DFT results

Formula & Symmetry & Case & Theory & Remark & Result \\
\hline
YLi2O6I(11-20) & R-3, rhombohedral & 7.7 Å film & HISS & - & computed band gap 3.37 eV \\
Zn2Ag3F8(010) & C2/m, monoclinic & 9.6 Å film & WC & - & computed band gap 0.00 eV \\
FePdNi4 & C2/m & (100) surface, 3.8 Å film & HSE06 & doubtful: it includes the strain energy of another functional's geometry & surface energy 1.81 J/m2 \\
Nb2TiHfGe2(100) & I4mm, tetragonal & 7.6 Å film & PBEsol & - & density of states within about 0.2 eV of the Fermi level 1.189 states/eV per atom \\
Zr6RuBi2 & P31m & neutral Ru-on-Bi antisite, 27-atom cell & HSE06 & - & density of states within about 0.4 eV of the Fermi level 0.728 states/eV per atom \\
Cr2GaC MAX phase & P63/mmc & Pb substituting for Ga, 1 in 8 & r²SCAN & - & lattice constant a 2.949 Å; lattice constant c 12.51 Å; mean distance from the doped site to its 12 nearest neighbours 2.867 Å; change in volume per atom 8.284 % \\
Cs2CrHg2Br4 & I4/mmm & Al substituting for Hg, 1 in 8 & HSE06 & - & net spin moment of the cell 17 μB; largest spin moment on one atom 3.929 μB \\
Rh3W(100) & Pmmn, orthorhombic & 6.5 Å film & r2SCAN+SOC & - & density of states within about 0.2 eV of the Fermi level 1.198 states/eV per atom \\
Ti3Ru2Fe & P4/mmm & Mn substituting for Ru, 25% Mn & HSE06 & doubtful: the average over energy may be far from the value at the Fermi level itself, and can even change the other way & density of states within about 0.4 eV of the Fermi level 0.178 states/eV per atom \\
Al2CuPtTi2(11-20) & P-6m2, hexagonal & 4.3 Å film & MS-B86bl & - & work function 4.56 eV \\
HgCdAg2Rb2Se4 & C222, orthorhombic & - & r²SCAN & - & elastic Debye temperature 142.4 K \\
LaRbS2 & R-3m, rhombohedral & neutral S vacancy, 28-atom cell, from the pure elements & LDA & doubtful: it includes the strain energy of another functional's geometry & formation energy 4.93 eV \\
Ti2Al2BaO8(10-11) & P-3, trigonal & 4.1 Å film & r²SCAN & - & electron affinity 2.00 eV \\
α-copper gallium oxide(10-10) & - & 4.3 Å film & r²SCAN & - & work function 5.50 eV \\
CuBa2O2F & R-3m, rhombohedral & Ni substituting for Cu, 1 in 7 & HSE06 & - & net spin moment of the cell 1 μB; largest spin moment on one atom 0.963 μB \\
NiPt5GeSi2 & I-4m2, tetragonal & - & PET-OMat-S (machine-learned potential) & - & shear modulus (Hill average) 52.08 GPa; Young's modulus (Hill average) 142.3 GPa; elastic constant C11 245.3 GPa; elastic constant C12 174.8 GPa; elastic constant C13 145.1 GPa; elastic constant C33 197.5 GPa \\
Ti3Hf2Ge4(010) & P21/c, monoclinic & 13.7 Å film & HISS & - & work function 3.34 eV \\
SnPd2(10-10) & P-62m, hexagonal & 12.8 Å film & r2SCAN+SOC & - & work function 4.63 eV \\
BaOsF6 & R-3m & (11-20) surface, 3.8 Å film & PBEsol & - & work function 4.85 eV \\
Cr3CN & Cmcm & (110) surface, 5.3 Å film & r²SCAN & - & surface energy 2.64 J/m2 \\
TlNaCl4 & I41/a, tetragonal & - & PBEsol & doubtful & hole mass (harmonic mean over directions) 2.884 m_e \\
IrMnTaTi(110) & F-43m, cubic & 6.5 Å film & PBEsol & - & mean distance to the nearest neighbour 2.586 Å; distance between the film's outermost nuclei 4.506 Å; shortest distance between two atoms 2.506 Å \\
CoAs2O6(10-11) & P-31m, trigonal & 12.1 Å film & HSE06 & not the ground state & electron affinity 4.58 eV \\
WRh5 & P-62m & - & r²SCAN & - & density of states within about 0.2 eV of the Fermi level 1.013 states/eV per atom \\